DFT results

cinnabar (mercury sulfide), +1.5% equibiaxial strain in (11-20), other strain components zero | HSE06+D3 | mean NN distance 2.362 Å | distance from mercury to the closest atom in its first coordination shell 2.362 Å | maximum first-shell bond length around mercury 2.363 Å